First-principles data

At the ωB97M-V//ωB97X-D3(BJ) level, the gas-phase dissociation Se(NMe2)(OH)⁺ → Se(OH)⁺ + NMe2 (remark: not checked against measurements) shows a dissociation energy at 0 K of 3.58 eV.

According to ωB97M-V//ωB97X-D3(BJ), the gas-phase dissociation Mo(NtBu)(NH2)⁺ → Mo(NtBu)⁺ + NH2 (remark: not checked against measurements) has a dissociation energy at 0 K of 3.38 eV.